Crystal; Case; Functional; Nb-F distance (bond that the reaction breaks) [Å]; Nb-F Mayer bond order (bond that the reaction breaks); Si-H distance (bond that the reaction breaks) [Å]; Si-H Mayer bond order (bond that the reaction breaks); Nb-H distance (bond that the reaction forms) [Å]; Nb-H Mayer bond order (bond that the reaction forms)
post-reaction complex of the ligand exchange NbH2F3 + SiH4 → NbH3F2 + SiH3F in the gas phase; multiplicity: singlet; ωB97X-D3(BJ); 2.44; 0.12; 2.89; 0.00; 1.74; 0.96